DFT results

We ran DFT-r2SCAN on TlInSeBr6 (I-4) (remark: without LO-TO splitting) and found that its highest-frequency Γ mode without LO–TO splitting is 208 1/cm.

When Al4P3As (P-4m2) is calculated with DFT-PBEsol (remark: without LO-TO splitting), the highest-frequency Γ mode without LO–TO splitting is 457 1/cm.

When TiSi5C6 (P3m1) is calculated with PET-MAD-S 1.6 (machine-learned potential) (remark: without LO-TO splitting), the highest-frequency Γ mode without LO–TO splitting is 904 1/cm.

When aluminum tantalate (Cmmm) is calculated with DFT-PBEsol (remark: without LO-TO splitting), the highest-frequency Γ mode without LO–TO splitting is 841 1/cm.

When KNaZnS2 (C2/c) is calculated with DFT-HSE06 (remark: without LO-TO splitting), the highest-frequency Γ mode without LO–TO splitting is 326 1/cm.

When Fe4HfSi3 (P4/mmm) is calculated with HISS (remark: without LO-TO splitting), the highest-frequency Γ mode without LO–TO splitting is 486 1/cm.

We ran DFT-r2SCAN on Y2CrN (R-3m) (+3% biaxial strain in the (0001) plane, other dimensions held) (remark: without LO-TO splitting) and found that its highest-frequency Γ mode without LO–TO splitting is 325 1/cm.

When LiSc2TaO6 (R3) (under biaxial strain of +2.25% in the (0001) plane, other dimensions fixed) is calculated with DFT-r2SCAN (remark: without LO-TO splitting), the highest-frequency Γ mode without LO–TO splitting is 728 1/cm.